Simulation summary

When an N vacancy near the interface of Si3N4 deposited on the polar faces of GaN (Si3N4/GaN interface #1 (Ga-polar, (0001)), 1.2 Å on the amorphous Si3N4 side, bonded to 1Ga+2Si) is calculated with HSE (remark: one site in one model; the glass itself may hold the carrier; this method missed its lab check), the ε(+3/+1) − E_VBM, GaN is 0.86 eV, the CTL (+3/+1) depth below the GaN CBM is 2.35 eV, the (+3/+1) charge transition level above the VBM of amorphous Si3N4 is 0.36 eV, the depth of the (+3/+1) defect level below the conduction band edge of amorphous Si3N4 is 4.08 eV, the ε(+1/0) − E_VBM, GaN is 2.71 eV and the CTL (+1/0) depth below the GaN CBM is 0.50 eV.
When an N dangling bond (backed by three Ga) with added F near the interface of Al2O3 on GaN(0001) (depth 1.3 Å in the GaN, N-polar (000-1) face against Al2O3, interface 2) is calculated with TASK (remark: one site in one model; a lower structure may be missing; the passivant doesn't stay bonded at the defect; the defect moves or rebonds away from this site; the same calculation in HSE06 missed its lab check), the ε(0/-1) − E_VBM, GaN is 0.69 eV and the ε(-1/-2) − E_VBM, GaN is 1.43 eV.
We ran HISS on V_N near the SiO2/GaN(1-100) interface (0.6 Å into GaN from interface 2, local environment 3 Ga + 1 Si) (remark: one site in one model; a metastable level in HSE06; the defect moves or rebonds away from this site; includes a wider rearrangement of the stack; not converged with the cell's size; the same calculation in HSE06 missed its lab check) and found that its ε(+3/+2) − E_VBM, GaN is 2.08 eV and its ε(+2/+1) − E_VBM, GaN is 1.27 eV.